Simulation summary

ZnV2O4 in P3m1, neutral O interstitial, 42-atom cell, from the pure elements; r2SCAN meta-GGA; formation energy -0.05 eV
ordered Mg0.5Zn0.5La in Fm-3m, neutral v(Mg), 32-atom cell, from the pure elements; r2SCAN meta-GGA; formation energy 0.49 eV
In2GaAl4As7 in R3m, neutral Ga(i), 42-atom cell, from the pure elements; DFT (PBEsol) (remark: doubtful: it relaxed to a cell whose proportions differ from the given one's by over 8%); formation energy 2.29 eV
In3GaAl4Sb8 in Pm, neutral Sb(In) (site 2 of 3), 32-atom cell, from the pure elements; r2SCAN meta-GGA (remark: doubtful); formation energy 1.83 eV